* CInTiZr₂ (space group P4/mmm): DFT-r2SCAN permittivity at 633 nm (ε1) 15, permittivity at 633 nm (ε2) 18
* GeNiU (space group Pnma): DFT-r2SCAN field gradient Vzz (Ni) 2.74 ×10²¹ V/m², field gradient's asymmetry (Ni) 0.47, quadrupole coupling size (Ni) 10.8 MHz, highest NQR line (Ni) 5.57 MHz, field gradient Vzz (Ge) 2.96 ×10²¹ V/m², field gradient's asymmetry (Ge) 0.50